Computed values

Zn2Ti3O8 (P4332), (210) surface, ending in O over Zn and TiO3, from the bulk band edges / r2SCAN meta-GGA / CBM depth below vacuum: 4.49 eV
Sn5Se6 (C2/m) / r²SCAN+rVV10 / cell volume per atom: 27.0 Å³ per atom
TlAgTe (Pnma), thallium-on-silver antisite, under the most favorable growth conditions for the defect / r²SCAN+rVV10 with HSE06 band edges (remark: further charges may be stable) / defect formation enthalpy with the Fermi energy at midgap: 0.66 eV
MnxCo1−xB (x = 0.25) (Pnma), random mixed crystal / r2SCAN meta-GGA / enthalpy of mixing: 43.5 meV/atom / alloy interaction parameter: 0.464 eV per shared site / net spin magnetic moment per atom: 0.31 μ_B/atom / mass density: 7.31 g/cm³ / V/V_Vegard − 1: 0.8 %
(100) YNiSn surface (Pnma), Y termination above NiSn / r2SCAN meta-GGA / work function Φ: 2.61 eV
monoclinic HfO2 (P21/c), defect pair of a substitutional magnesium impurity at the hafnium site and a substitutional strontium impurity at the hafnium site / PBE0 (remark: the host may rearrange around Mg_Hf–Sr_Hf(0); the host may rearrange around Sr_Hf(0)) / Eb for Mg_Hf^× + Sr_Hf^× ⇌ (Mg_Hf-Sr_Hf)^× (energy cost of separating the pair): 1.32 eV
Ga4Sb3As (I-42m), (101) surface, ending in half a plane of Sb over Ga / r²SCAN+rVV10 / outward displacement of the outermost Sb atoms relative to the slab centre: -0.13 Å
(101) Ca4Pt3Au surface (P4/mmm), a half-occupied layer of Pt termination above 2 Ca / r2SCAN meta-GGA / work function Φ: 3.19 eV
ScIn(BO3)2 (R-3), Tb on In's site, in the growth that favours it most / r²SCAN with HSE06 band edges (remark: further charges may be stable) / E_form at the VBM (q = 0): 0.29 eV
(001) SnN2Se2 surface (C2/m), N termination above N, from the bulk band edges / HSE06 hybrid DFT / E_vac − E_VBM: 6.48 eV
BaFe2IrO6(O2) (P-1), (001) slab, a half-occupied layer of Ba termination above O / r2SCAN meta-GGA / E_surf: 0.39 J m-2
SrNb8O14 (Pbam), (110) surface, ending in half a plane of Sr2O2 over Nb / r2SCAN meta-GGA / work function Φ: 3.68 eV